At the r²SCAN level, As3 In4 Na4 P1 in P1, #1 shows a volume per atom of 26 Å3/atom.
According to MS-PBEl, B1 Mg2 Pd6 in Fm3̄m, #225 has a computed bandgap energy of 0.0 eV.
According to PBEsol, Ag1 Ba1 Na1 Se2 in Cmme, #67 (on the lattice of BaAgCuSe2) has an electron effective mass m* of 0.16 m_0.
At the GLLB-SC level, Al7 As7 In1 P1 in Cm, #8 shows a reciprocal of the direction-averaged inverse hole effective mass of 0.322 m_0.
According to r²SCAN, CoNiHf3Si4 in Cm has an average distance from the Ni site to its 3 nearest neighbors of 2.239 angstrom.
According to r²SCAN, Sr2WO4 in I4/mmm (+1% biaxial strain in the (100) plane) has a D(E) averaged from about 0.2 eV below to about 0.2 eV above EF of 0.304 states/eV per atom, a strain energy Es of 1.834 meV/atom and an average in-plane stress (tensile positive) of 2.222 GPa.
According to r²SCAN+rVV10, Mg1 O6 Pb1 Ti1 Zn1 in R3, #146 (on the lattice of MgZnPbMnO6) has a reciprocal of the direction-averaged inverse hole effective mass of 1.947 m_0.
At the RPA@PBEsol level, In1 Mn2 Ru1 in F4̄3m, #216 (remark: doubtful: it includes the strain energy of another functional's geometry) shows a formation energy from the elements of 0.0 eV per atom.